Simulation summary

YCuSnS3 (P21/m) was studied in r²SCAN, where its mean longitudinal optical phonon energy equals 30 meV.
HfSnS3 (Pnma, no. 62) was studied in r2SCAN+rVV10 and r2SCAN, where its mean longitudinal optical phonon energy equals 28 meV.
Within r2SCAN+rVV10 and r2SCAN, Ca3Te2S (P-3m1, no. 164) is found to have a mean longitudinal optical phonon energy of 33 meV.
Within r²SCAN, Cd2Si2AsP3 (C2) is found to have a mean longitudinal optical phonon energy of 37 meV.
Within r2SCAN+rVV10 and r2SCAN, Sr2Ca2SbAsO (I4mm) is found to have a mean longitudinal optical phonon energy of 29 meV.
ordered AlSb0.75As0.25 (P-43m, no. 215) was studied in r2SCAN+rVV10 and r2SCAN, where its mean longitudinal optical phonon energy equals 43 meV.
In2S3 (P6_1, no. 169) was studied in r2SCAN+rVV10 and r2SCAN, where its mean longitudinal optical phonon energy equals 33 meV.
BaSrMgP2 (Cmc2_1, no. 36) was studied in r2SCAN+rVV10 and r2SCAN, where its mean longitudinal optical phonon energy equals 33 meV.
Zr3SiO8 (I-42m, no. 121) was studied in r²SCAN, where its mean longitudinal optical phonon energy equals 75 meV.
Within r2SCAN+rVV10 and r2SCAN, Sr2CaP2 (Cmc2_1, no. 36) is found to have a mean longitudinal optical phonon energy of 31 meV.
Within r2SCAN+rVV10 and r2SCAN, Sr3SnS4 (Pmm2, no. 25) is found to have a mean longitudinal optical phonon energy of 28 meV.
Nd2SiO4Se (Pbcm, no. 57) was studied in r²SCAN, where its mean longitudinal optical phonon energy equals 36 meV.
Within r2SCAN+rVV10 and r2SCAN, Ruddlesden-Popper Ba3Zr2S7 (I4/mmm, no. 139) is found to have a mean longitudinal optical phonon energy of 34 meV.
RbScS2 (R-3m, no. 166) was studied in r²SCAN, where its mean longitudinal optical phonon energy equals 40 meV.
KSb (P2_1/c, no. 14) was studied in r2SCAN+rVV10 and r2SCAN, where its mean longitudinal optical phonon energy equals 14 meV.
Cu2WSe4 (I-42m, no. 121) was studied in r2SCAN+rVV10 and r2SCAN, where its mean longitudinal optical phonon energy equals 28 meV.